First-principles data

formula  space group  system  method  remark  result  measured
ordered Ge$_{1.5}$Sn$_{1.5}$N$_4$  C2  -  GGA-PBEsol  -  ⟨d$_{NN}$⟩ (Sn site, 4-fold coordination) 2.042 angstrom  -
O$_2$PtS$_2$Sr$_2$  I4/mmm  -  GGA-PBE  doubtful: it includes the strain energy of another functional's geometry  heat of formation -1.46 eV atom⁻¹  -
AgAu$_2$  P6$_3$/mmc  -  GGA-PBEsol  -  heat of formation 0.04 eV atom⁻¹  -
FeIP  Pmn2$_1$  +1% uniaxial deformation along [010]  GW (G0W0 from PBE)  -  computed E$_{gap}$ 0.65 eV  -
ordered Ga$_{0.75}$Al$_{0.25}$P$_{0.25}$As$_{0.75}$  Amm2  +1.6% uniaxial deformation along [010], cell otherwise fixed  GFN1-xTB (tight binding)  -  elastic strain energy 1.654 meV/atom; uniaxial stress (tension positive) 1.474 GPa  -
ordered In$_{0.25}$Ga$_{0.75}$Se  P3m1  -  PBE+D3(BJ)  -  bulk elastic modulus 30 GPa  -
In4As3Sb  Pmm2  -  PET-OMat-S (machine-learned potential)  -  energy relative to the ordered I$\bar{4}$2m structure 0.860 meV/atom  -
ordered In$_{1.5}$Al$_{0.5}$O$_3$  R$\bar{3}$  R3 configuration, 12% heteroatomic pairs  GGA-PBEsol  doubtful  directional harmonic mean hole mass ⟨1/m$_h$*⟩⁻¹ 1.375 m_0  -
Sr2AlNbO6  P4/mmm  -3% biaxial strain in the (100) plane  SevenNet-l3i5 (machine-learned potential)  -  elastic strain energy 24.02 meV/atom; average in-plane normal stress (+ tensile, − compressive) -10.83 GPa  -
ordered Sn$_{0.25}$Ge$_{0.25}$Si$_{0.5}$O$_2$  P2/m  -  SevenNet-0 (machine-learned potential)  -  modulus of rigidity (Hill average) 128.2 GPa; aggregate Young's modulus Y (VRH) 327.0 GPa; maximum zone-centre vibrational frequency of the computational cell 892.6 cm-1; energy relative to the ordered Pmmm structure -21.53 meV/atom  -
Hg$_6$S$_5$Te  P3m1  -  MACE-MPA-0 (machine-learned potential)  -  elastic modulus C$_{44}$ 11.65 GPa; Poisson's ratio (Voigt–Reuss–Hill average) 0.360; polycrystalline longitudinal sound velocity 2.918 km s⁻¹; S-wave velocity of the polycrystalline material 1.365 km s⁻¹; Debye temperature from elastic wave velocities 149.4 K  -
tantalum pentoxide  Pbam  (010) plane strained biaxially by +2.4%  DFT-LDA  -  unit cell dimension a 5.774 angstrom; unit-cell parameter b 11.72 angstrom; cell length c 3.618 angstrom; ρ$_{calc}$ 5.992 g/cm3; average nearest-neighbor distance 1.858 angstrom; shortest Ta nearest-neighbour distance 1.814 angstrom  unstrained Ta2O5 (phase not stated): density = 8.2 g/cm³ (printed as specific gravity)
ordered Ga$_{0.75}$Al$_{0.25}$As$_{0.25}$Sb$_{0.75}$  P3m1  (10$\bar{1}$0) plane strained biaxially by +1%  GGA-PBE  -  average volume per atom 28.9 Å3/atom  -
NbMoPt6  P-6m2  +2% uniaxial strain along [0001]  r²SCAN  -  DOS within ~0.2 eV of E$_F$ 0.511 states/eV per atom; elastic strain energy 6.054 meV/atom; uniaxial stress (tension positive) 6.269 GPa  -
CuN$_2$RbTi  P$\bar{4}$m2  +3% uniaxial deformation along [100]  HSE  -  computed direct gap E$_g$,dir 1.893 eV  -
O$_4$TiW  P$\bar{6}$m2  -  r²SCAN  doubtful: it includes the strain energy of another functional's geometry  heat of formation -2.36 eV atom⁻¹  -